Relaxed structures from a DFT study of Zn on Ga's site at the Sb core of the 30° Shockley partial in GaSb (F-43m)

They can include metastable forms and reference structures, such as a clean host or a free molecule. Learned potentials proposed many of the starting structures, and made any amorphous part.

The defect in the dipole's cell (Ga287Sb288Zn, charge +1), relaxed in r2SCAN:
576
Lattice="23.1983 -21.2788 1.0439 21.9976 21.2788 -0.9209 0 0 17.3492" pbc="T T T"
Sb 13.515 10.183 -0.392
Ga 16.039 11.052 -0.254
Ga 31.075 11.07 -0.314
Sb 18.597 6.634 -0.201
Sb 26.126 6.624 -0.168
Ga 21.106 7.508 -0.168
Ga 28.622 7.505 -0.223
Sb 21.081 10.166 -0.183
Sb 28.591 10.157 -0.231
Ga 23.587 11.045 -0.178
Sb 16.069 13.719 -0.223
Ga 18.59 14.595 -0.152
Ga 26.091 14.59 -0.172
Sb 23.704 3.084 -0.079
Ga 18.654 3.976 -0.127
Ga 26.198 3.97 -0.106
Sb 23.591 13.704 -0.14
Sb 26.122 17.247 -0.091
Sb 18.66 17.256 -0.059
Ga 16.434 0.428 0.046
Ga 21.181 18.154 -0.035
Ga 23.825 0.429 0.054
Sb 13.997 -0.459 0.202
Ga 14.039 -3.108 0.3
Ga 29.068 -3.096 0.266
Sb 31.693 -7.501 0.434
Sb 34.228 -3.878 0.434
Ga 11.612 -6.811 0.504
Ga 34.211 -6.565 0.535
Sb 11.632 -4.2 0.516
Sb 9.081 -7.577 0.638
Ga 6.61 -3.122 0.768
Ga 36.772 -3.04 0.928
Sb 6.649 -0.447 0.927
Ga 4.215 0.482 1.041
Sb 44.599 -0.457 1.181
Ga 42.122 0.446 1.252
Sb 4.571 3.122 1.303
Sb 36.937 -0.395 1.416
Ga 7.133 3.981 1.376
Sb 7.186 6.646 1.48
Ga 37.319 4.055 1.625
Sb 37.358 6.694 1.665
Ga 9.722 7.502 1.69
Sb 12.344 3.015 1.816
Sb 34.835 3.217 1.83
Ga 32.362 7.567 1.801
Sb 32.341 10.205 1.826
Ga 12.255 11.096 1.751
Ga 14.821 3.975 1.937
Sb 14.809 6.638 1.856
Sb 29.887 6.635 1.936
Sb 17.309 10.179 1.929
Ga 27.336 11.035 1.946
Sb 10.408 -0.653 2.03
Ga 29.948 3.979 2.006
Sb 22.366 6.623 2.01
Ga 17.321 7.517 1.951
Ga 24.868 7.501 2.001
Sb 24.837 10.157 1.987
Ga 19.822 11.053 1.982
Sb 19.839 13.714 2.022
Sb 27.327 13.687 1.979
Ga 22.348 14.597 2.038
Sb 32.522 -0.437 2.131
Sb 19.932 3.089 2.065
Sb 27.462 3.088 2.066
Ga 22.433 3.966 2.076
Sb 22.403 17.256 2.13
Ga 24.91 18.153 2.104
Sb 25.131 -0.453 2.212
Ga 20.079 0.436 2.244
Ga 27.623 0.434 2.169
Ga 22.769 -17.266 2.347
Sb 17.591 -0.445 2.29
Zn 12.744 0.459 2.296
Sb 20.266 -18.166 2.386
Sb 22.839 -14.609 2.435
Ga 25.351 -13.725 2.443
Ga 22.833 -6.641 2.444
Sb 22.77 -3.985 2.373
Ga 17.741 -3.098 2.399
Ga 25.273 -3.107 2.376
Ga 17.852 -13.708 2.5
Sb 17.857 -11.057 2.527
Sb 25.374 -11.066 2.477
Ga 20.355 -10.175 2.478
Ga 27.89 -10.187 2.522
Sb 20.331 -7.521 2.46
Sb 27.881 -7.526 2.495
Ga 15.313 -6.648 2.54
Sb 15.258 -3.997 2.486
Sb 30.354 -3.979 2.478
Ga 32.864 -3.055 2.531
Ga 30.396 -6.639 2.577
Ga 10.321 -3.23 2.608
Sb 32.941 -11.096 2.684
Ga 12.851 -10.216 2.664
Sb 12.834 -7.575 2.695
Sb 35.476 -7.502 2.738
Ga 34.811 0.705 2.668
Ga 7.821 -6.714 2.823
Sb 7.837 -4.075 2.882
Ga 38.008 -6.656 2.978
Ga 8.141 0.421 2.98
Sb 38.065 -3.993 3.071
Ga 40.612 -3.128 3.161
Sb 3.053 -0.456 3.216
Ga 0.58 0.456 3.287
Sb 40.89 -0.473 3.405
Ga 38.421 0.393 3.516
Sb 8.439 3.051 3.525
Sb 38.541 3.084 3.74
Ga 11.011 3.889 3.891
Sb 10.99 6.579 3.894
Ga 36.114 7.56 3.853
Sb 13.515 10.179 3.948
Ga 33.629 4.17 3.99
Sb 33.591 6.777 3.982
Ga 13.51 7.498 3.998
Ga 31.093 11.058 4.02
Sb 16.13 3.078 4.144
Sb 18.589 6.625 4.135
Ga 28.632 7.517 4.11
Sb 28.596 10.169 4.104
Ga 16.035 11.059 4.085
Sb 16.058 13.727 4.12
Sb 31.21 3.091 4.159
Ga 18.641 3.963 4.21
Ga 26.201 3.968 4.229
Sb 26.137 6.625 4.167
Ga 21.099 7.503 4.17
Sb 21.081 10.164 4.153
Ga 23.587 11.047 4.159
Sb 23.601 13.708 4.195
Ga 18.58 14.596 4.193
Ga 26.105 14.595 4.164
Sb 26.158 17.256 4.243
Ga 31.279 0.409 4.311
Sb 23.708 3.087 4.254
Sb 18.639 17.257 4.294
Ga 21.157 18.152 4.31
Sb 28.808 -0.455 4.392
Sb 21.389 -0.449 4.396
Ga 16.259 0.425 4.44
Ga 23.875 0.433 4.373
Sb 24.002 -18.159 4.512
Ga 26.526 -17.261 4.522
Ga 21.506 -3.104 4.532
Sb 13.766 -0.479 4.524
Ga 19.023 -17.272 4.571
Sb 26.601 -14.604 4.616
Ga 21.588 -13.724 4.611
Sb 21.604 -11.065 4.644
Ga 24.111 -10.183 4.641
Sb 24.092 -7.525 4.622
Ga 26.603 -6.65 4.649
Ga 19.076 -6.643 4.631
Sb 19.014 -3.989 4.562
Sb 26.545 -3.993 4.569
Ga 29.053 -3.1 4.61
Sb 19.088 -14.614 4.651
Ga 29.128 -13.726 4.68
Sb 29.161 -11.06 4.704
Ga 16.607 -10.179 4.705
Sb 16.582 -7.53 4.692
Ga 14.014 -3.102 4.664
Sb 14.121 -11.085 4.799
Ga 31.686 -10.177 4.826
Sb 31.699 -7.5 4.77
Ga 11.547 -6.639 4.847
Sb 11.522 -3.973 4.848
Sb 34.248 -3.88 4.768
Ga 34.22 -6.567 4.868
Sb 9.073 -7.573 4.974
Ga 6.67 -3.141 5.096
Ga 36.816 -3.082 5.245
Sb 6.918 -0.475 5.199
Ga 34.898 0.699 5.182
Ga 4.423 0.454 5.335
Sb 44.511 -0.458 5.554
Ga 42.032 0.449 5.64
Sb 4.601 3.113 5.629
Sb 37.182 -0.465 5.7
Ga 7.149 3.977 5.68
Sb 7.195 6.643 5.803
Ga 37.345 4.06 5.92
Sb 37.367 6.697 5.999
Ga 9.725 7.504 6.021
Sb 34.876 3.197 6.081
Ga 12.255 11.098 6.088
Sb 12.316 3.011 6.173
Sb 14.792 6.612 6.198
Ga 32.355 7.575 6.185
Sb 32.34 10.211 6.185
Ga 14.836 3.941 6.281
Ga 29.939 3.984 6.306
Sb 22.371 6.624 6.344
Sb 29.879 6.64 6.275
Ga 17.311 7.5 6.287
Ga 24.872 7.501 6.333
Sb 17.303 10.166 6.263
Sb 24.838 10.157 6.323
Ga 19.819 11.043 6.318
Ga 27.337 11.033 6.285
Sb 27.325 13.685 6.323
Sb 32.746 -0.381 6.413
Sb 19.938 3.09 6.396
Sb 27.455 3.089 6.406
Ga 22.438 3.968 6.411
Sb 19.841 13.705 6.354
Ga 22.351 14.593 6.37
Ga 24.919 18.158 6.427
Ga 20.122 0.438 6.542
Sb 22.412 17.254 6.456
Sb 17.645 -0.455 6.559
Sb 25.095 -0.456 6.577
Ga 27.574 0.434 6.551
Sb 20.25 -18.165 6.729
Ga 22.758 -17.264 6.689
Sb 22.767 -3.987 6.715
Ga 17.754 -3.108 6.724
Ga 25.269 -3.109 6.717
Sb 22.833 -14.607 6.775
Ga 17.859 -13.704 6.832
Ga 25.345 -13.717 6.782
Sb 25.375 -11.058 6.814
Ga 20.357 -10.175 6.819
Sb 20.329 -7.521 6.804
Sb 27.891 -7.516 6.831
Ga 22.831 -6.643 6.786
Sb 15.275 -4.019 6.807
Sb 30.378 -3.957 6.809
Ga 12.601 0.4 6.752
Sb 17.858 -11.055 6.866
Ga 27.893 -10.178 6.861
Ga 15.323 -6.667 6.868
Ga 30.41 -6.623 6.91
Ga 32.893 -3.017 6.853
Sb 32.943 -11.095 7.022
Ga 12.851 -10.221 6.966
Sb 12.838 -7.582 6.958
Sb 35.471 -7.5 7.08
Ga 10.313 -3.256 7.13
Ga 7.82 -6.721 7.166
Ga 38 -6.652 7.33
Sb 7.821 -4.081 7.255
Sb 38.045 -3.987 7.44
Ga 40.586 -3.116 7.513
Sb 3.109 -0.45 7.476
Ga 7.95 0.474 7.489
Ga 0.633 0.458 7.565
Sb 10.307 -0.664 7.747
Sb 40.767 -0.452 7.802
Sb 8.398 3.089 7.88
Ga 38.278 0.482 7.953
Sb 38.512 3.141 8.091
Sb 10.983 6.577 8.23
Ga 36.112 7.565 8.187
Ga 10.987 3.888 8.261
Ga 33.644 4.009 8.302
Sb 33.627 6.665 8.308
Ga 13.507 7.497 8.337
Sb 13.514 10.177 8.283
Sb 28.591 10.157 8.444
Ga 16.038 11.049 8.421
Ga 31.075 11.068 8.361
Sb 16.163 3.083 8.489
Sb 31.177 3.12 8.485
Ga 18.664 3.977 8.545
Sb 18.598 6.634 8.472
Sb 26.126 6.624 8.507
Ga 21.107 7.508 8.506
Ga 28.622 7.504 8.451
Sb 21.081 10.167 8.491
Ga 23.588 11.045 8.496
Sb 16.068 13.716 8.452
Sb 23.591 13.705 8.534
Ga 18.589 14.593 8.523
Ga 26.092 14.589 8.503
Ga 31.407 0.476 8.556
Sb 23.704 3.084 8.594
Ga 26.198 3.97 8.568
Sb 26.122 17.247 8.584
Sb 18.659 17.254 8.616
Ga 21.18 18.153 8.64
Sb 21.341 -0.45 8.75
Sb 28.914 -0.445 8.689
Ga 16.462 0.444 8.735
Ga 23.83 0.43 8.728
Sb 24.014 -18.159 8.84
Ga 26.536 -17.264 8.846
Sb 14.018 -0.482 8.84
Ga 19.018 -17.268 8.916
Sb 26.606 -14.606 8.944
Sb 19.004 -3.988 8.905
Sb 26.557 -3.985 8.903
Ga 21.498 -3.104 8.871
Ga 29.068 -3.096 8.94
Sb 19.084 -14.61 8.992
Ga 21.585 -13.723 8.951
Ga 29.133 -13.736 9.01
Sb 21.608 -11.065 8.982
Sb 29.162 -11.068 9.039
Ga 16.597 -10.187 9.045
Ga 24.115 -10.181 8.98
Sb 16.57 -7.536 9.037
Sb 24.101 -7.523 8.958
Ga 19.064 -6.643 8.971
Ga 26.612 -6.643 8.984
Ga 14.042 -3.144 8.984
Sb 14.098 -11.065 9.136
Sb 31.693 -7.501 9.11
Sb 34.227 -3.879 9.109
Ga 31.684 -10.179 9.163
Ga 11.613 -6.823 9.176
Ga 34.211 -6.566 9.21
Sb 11.628 -4.211 9.18
Sb 9.079 -7.579 9.311
Ga 6.612 -3.128 9.441
Ga 36.772 -3.04 9.603
Sb 6.656 -0.45 9.601
Ga 4.22 0.482 9.717
Sb 44.597 -0.458 9.856
Ga 42.121 0.446 9.927
Sb 4.571 3.123 9.978
Ga 7.131 3.987 10.045
Sb 36.936 -0.395 10.091
Sb 7.183 6.65 10.153
Ga 37.318 4.055 10.3
Sb 37.358 6.694 10.34
Ga 9.722 7.496 10.364
Ga 12.256 11.094 10.425
Sb 12.357 3.042 10.505
Sb 34.834 3.216 10.505
Sb 14.806 6.631 10.533
Ga 32.362 7.566 10.476
Sb 32.342 10.205 10.501
Ga 14.864 3.968 10.62
Sb 29.887 6.635 10.61
Ga 17.323 7.511 10.626
Sb 17.307 10.174 10.604
Ga 27.339 11.038 10.621
Sb 10.37 -0.674 10.677
Sb 19.937 3.09 10.739
Sb 27.462 3.089 10.74
Ga 29.948 3.979 10.681
Sb 22.369 6.625 10.685
Ga 24.87 7.503 10.676
Sb 24.839 10.159 10.662
Ga 19.821 11.05 10.657
Sb 19.838 13.712 10.696
Sb 27.332 13.691 10.653
Ga 22.348 14.595 10.713
Sb 32.522 -0.437 10.806
Ga 27.626 0.434 10.843
Ga 22.438 3.968 10.751
Sb 22.403 17.255 10.805
Ga 24.91 18.153 10.78
Sb 25.135 -0.454 10.886
Ga 20.095 0.439 10.919
Ga 22.769 -17.265 11.022
Sb 22.773 -3.986 11.047
Sb 17.609 -0.449 10.966
Ga 12.741 0.435 10.95
Sb 20.265 -18.166 11.06
Sb 22.838 -14.609 11.11
Ga 25.35 -13.725 11.117
Sb 20.334 -7.523 11.135
Ga 22.835 -6.642 11.118
Ga 17.754 -3.104 11.074
Ga 25.276 -3.107 11.051
Ga 17.853 -13.71 11.175
Sb 17.859 -11.061 11.202
Sb 25.374 -11.065 11.151
Ga 20.357 -10.177 11.153
Ga 27.889 -10.187 11.196
Sb 27.88 -7.526 11.17
Ga 15.317 -6.661 11.216
Sb 15.272 -4.007 11.163
Sb 30.354 -3.978 11.153
Ga 32.863 -3.054 11.206
Ga 12.852 -10.219 11.339
Ga 30.395 -6.638 11.251
Ga 10.343 -3.262 11.29
Ga 34.81 0.704 11.343
Sb 32.942 -11.1 11.359
Sb 12.836 -7.578 11.37
Sb 35.476 -7.503 11.413
Ga 7.827 -6.711 11.498
Sb 7.844 -4.068 11.557
Ga 38.007 -6.657 11.653
Sb 38.065 -3.994 11.746
Ga 8.114 0.454 11.666
Ga 40.611 -3.129 11.835
Sb 3.053 -0.457 11.89
Ga 0.58 0.457 11.961
Sb 40.888 -0.473 12.079
Ga 38.42 0.393 12.191
Sb 8.437 3.07 12.203
Sb 38.541 3.084 12.414
Ga 36.114 7.56 12.527
Ga 11.009 3.878 12.607
Sb 10.993 6.572 12.567
Sb 13.514 10.177 12.622
Ga 33.629 4.17 12.664
Sb 33.592 6.777 12.657
Ga 13.513 7.495 12.678
Ga 31.094 11.058 12.695
Sb 16.145 3.087 12.836
Sb 31.21 3.091 12.834
Sb 18.592 6.628 12.812
Sb 26.138 6.626 12.841
Ga 21.102 7.506 12.845
Ga 28.633 7.518 12.785
Sb 21.082 10.166 12.828
Sb 28.597 10.17 12.78
Ga 23.589 11.048 12.834
Ga 16.035 11.057 12.76
Sb 16.057 13.726 12.794
Ga 26.107 14.596 12.839
Sb 23.71 3.087 12.93
Ga 18.658 3.968 12.889
Ga 26.202 3.969 12.904
Sb 23.602 13.709 12.869
Ga 18.58 14.595 12.867
Sb 26.161 17.257 12.917
Ga 23.882 0.434 13.047
Ga 31.28 0.409 12.986
Sb 18.639 17.256 12.968
Ga 21.157 18.152 12.984
Sb 21.398 -0.45 13.071
Sb 28.808 -0.454 13.068
Ga 16.288 0.44 13.105
Sb 24.003 -18.159 13.186
Ga 19.022 -17.272 13.245
Ga 26.527 -17.261 13.198
Sb 19.02 -3.992 13.239
Sb 26.546 -3.994 13.244
Ga 21.511 -3.105 13.206
Sb 13.785 -0.472 13.233
Sb 19.088 -14.614 13.327
Sb 26.6 -14.603 13.29
Ga 21.588 -13.724 13.286
Sb 21.605 -11.065 13.32
Ga 24.111 -10.183 13.316
Sb 24.093 -7.526 13.298
Ga 26.604 -6.65 13.324
Ga 19.079 -6.646 13.305
Ga 14.012 -3.121 13.327
Ga 29.053 -3.1 13.285
Ga 29.126 -13.725 13.356
Sb 29.16 -11.059 13.378
Ga 16.609 -10.183 13.38
Sb 16.586 -7.535 13.369
Sb 31.699 -7.499 13.443
Sb 34.247 -3.88 13.442
Sb 14.121 -11.085 13.475
Ga 31.685 -10.176 13.499
Ga 11.551 -6.645 13.524
Ga 34.22 -6.566 13.542
Sb 11.523 -3.977 13.54
Sb 9.074 -7.572 13.651
Ga 6.675 -3.14 13.775
Ga 36.815 -3.082 13.919
Sb 6.92 -0.474 13.885
Ga 34.898 0.699 13.857
Ga 4.422 0.455 14.008
Sb 44.51 -0.458 14.227
Ga 42.031 0.449 14.314
Sb 4.601 3.113 14.306
Sb 37.182 -0.465 14.375
Ga 7.147 3.979 14.372
Sb 7.195 6.646 14.478
Ga 37.345 4.06 14.595
Sb 37.368 6.697 14.674
Ga 9.726 7.507 14.694
Sb 34.875 3.197 14.755
Ga 12.255 11.1 14.762
Sb 12.314 3.018 14.874
Sb 14.793 6.614 14.878
Sb 29.88 6.64 14.95
Ga 32.355 7.576 14.86
Sb 17.303 10.166 14.938
Sb 32.34 10.212 14.86
Ga 14.838 3.942 14.973
Ga 29.939 3.985 14.981
Sb 22.372 6.625 15.02
Ga 17.311 7.501 14.965
Ga 24.873 7.502 15.008
Sb 24.838 10.157 14.998
Ga 19.819 11.043 14.993
Ga 27.337 11.033 14.96
Sb 19.842 13.705 15.029
Sb 27.326 13.684 14.998
Ga 22.352 14.594 15.044
Sb 32.746 -0.381 15.088
Sb 19.942 3.091 15.077
Sb 27.455 3.089 15.081
Ga 22.441 3.969 15.087
Sb 22.412 17.254 15.13
Ga 24.919 18.158 15.102
Sb 17.648 -0.455 15.232
Ga 20.124 0.439 15.211
Ga 27.575 0.434 15.227
Sb 25.096 -0.456 15.254
Sb 20.25 -18.165 15.404
Ga 22.757 -17.263 15.364
Sb 22.833 -14.607 15.45
Sb 22.767 -3.987 15.392
Ga 17.753 -3.108 15.395
Ga 25.269 -3.109 15.393
Ga 17.859 -13.704 15.508
Ga 25.345 -13.717 15.458
Sb 17.859 -11.055 15.543
Sb 25.375 -11.058 15.489
Ga 20.357 -10.175 15.494
Ga 27.893 -10.179 15.536
Sb 20.329 -7.521 15.48
Sb 27.891 -7.516 15.506
Ga 15.324 -6.663 15.538
Ga 22.831 -6.643 15.461
Sb 15.274 -4.013 15.483
Sb 30.378 -3.957 15.484
Ga 32.893 -3.017 15.527
Ga 12.585 0.41 15.471
Ga 12.851 -10.219 15.641
Sb 12.839 -7.579 15.637
Ga 30.41 -6.623 15.584
Sb 32.943 -11.093 15.692
Sb 35.471 -7.499 15.753
Ga 7.82 -6.72 15.843
Ga 10.31 -3.247 15.821
Sb 7.821 -4.082 15.934
Ga 38 -6.652 16.004
Sb 38.045 -3.986 16.114
Sb 3.106 -0.45 16.149
Ga 40.586 -3.116 16.187
Ga 0.631 0.459 16.237
Ga 7.951 0.482 16.172
Sb 10.294 -0.666 16.448
Sb 40.767 -0.452 16.476
Ga 38.278 0.482 16.627
Sb 8.409 3.096 16.56
Sb 38.512 3.141 16.766
Sb 10.981 6.592 16.9
Ga 36.112 7.567 16.862
Ga 10.999 3.909 16.974
Ga 33.644 4.009 16.977
Sb 33.627 6.666 16.983
Ga 13.505 7.504 17.015
Ga 31.406 0.476 17.231
Sb 16.157 3.077 17.175
Sb 31.177 3.12 17.16
Sb 21.334 -0.449 17.425
Sb 28.913 -0.445 17.365
Sb 24.013 -18.159 17.514
Ga 26.536 -17.263 17.523
Ga 21.493 -3.103 17.545
Ga 19.018 -17.268 17.591
Sb 26.607 -14.605 17.619
Ga 21.586 -13.723 17.627
Sb 24.1 -7.522 17.634
Ga 19.061 -6.64 17.645
Sb 18.998 -3.984 17.581
Sb 26.556 -3.984 17.578
Sb 19.084 -14.61 17.667
Ga 29.135 -13.737 17.688
Sb 21.608 -11.064 17.658
Sb 29.162 -11.068 17.714
Ga 16.596 -10.182 17.72
Ga 24.115 -10.18 17.655
Sb 16.566 -7.53 17.711
Ga 26.612 -6.643 17.659
Sb 14.098 -11.063 17.812
Ga 31.685 -10.18 17.836
